| crystal | symmetry | method | remark | highest-frequency Γ mode without LO–TO splitting [cm-1] |
|---|---|---|---|---|
| Ga5N2P3 | Imm2 | MACE-MPA-0 (machine-learned potential) | without LO-TO splitting | 450 |
| W2PtPd3 | Pmm2 | PET-MAD-S 1.6 (machine-learned potential) | without LO-TO splitting | 222 |
| NiAg2Al4 | I4mm | EAM (force field) | without LO-TO splitting | 275 |
| Sc2RhGeSi | C2/m | PBEsol | without LO-TO splitting | 410 |
| NiBiO4 | I41md | MACE-MPA-0 (machine-learned potential) | without LO-TO splitting | 639 |
| CoAuSn6 | R-3 | r2SCAN | without LO-TO splitting | 248 |
| WPt4Cu3 | I4/mmm | PET-OMat-S (machine-learned potential) | without LO-TO splitting | 204 |
| HgZnSeTe | Pmn21 | MACE-MPA-0 (machine-learned potential) | without LO-TO splitting | 184 |
| AgZn2BO4 | I-42m | PBEsol | without LO-TO splitting | 872 |
| CaRu2O6 | P-31m | MACE-MPA-0 (machine-learned potential) | without LO-TO splitting | 535 |
| Sc2AsSb | P4/mmm | PBEsol | without LO-TO splitting | 273 |
| Cs3IrH6 | Fm-3m | PBEsol | without LO-TO splitting | 2048 |
| CsRbPdS2 | Imm2 | PBEsol | without LO-TO splitting | 317 |
| Y3Ag3Si2Ge | P-62m | MACE-MPA-0 (machine-learned potential) | without LO-TO splitting | 266 |
| BaGaSbF | P4/nmm | PBEsol | without LO-TO splitting | 202 |
| CaFeGe2O6 | C2/c | PBEsol | without LO-TO splitting | 781 |
| Y3As2Bi | P-3m1 | SevenNet-0 (machine-learned potential) | without LO-TO splitting | 182 |
| Co2V2O7 | C2/m | PBEsol | without LO-TO splitting | 833 |
| Cu2GeS2Se | Imm2 | PBEsol | without LO-TO splitting | 377 |
| TiNb2Zn6 | P6/mmm | PBEsol | without LO-TO splitting | 277 |
| YNbSi | P4/nmm | PBEsol | without LO-TO splitting | 319 |
| CaPdAuGa2 | P4/nmm | PET-OMat-S (machine-learned potential) | without LO-TO splitting | 212 |
| V9Ir | C2/m | PBEsol | without LO-TO splitting | 308 |
| Mg6S5Se | C2/m | SevenNet-0+D3(BJ) (machine-learned potential) | without LO-TO splitting | 320 |
| In4AlSb5 | I-4m2 | PET-OMat-S (machine-learned potential) | without LO-TO splitting | 291 |
| Zr4AgZn | P4/mmm | PBEsol | without LO-TO splitting | 203 |
| NbVO5 | P21/m | PBEsol | without LO-TO splitting | 976 |
| RbCdInCl6 | P312 | PBEsol | without LO-TO splitting | 262 |
| Y3RhPd2In2Sn | Amm2 | PET-OMat-S (machine-learned potential) | without LO-TO splitting | 178 |
| B4NP2As | Cm | PBEsol | without LO-TO splitting | 997 |
| Cs2SnHg2Te4 | C2/m | PBEsol | without LO-TO splitting | 138 |
| K2Li2HfSe4 | C2/m | PET-MAD-S 1.6 (machine-learned potential) | without LO-TO splitting | 423 |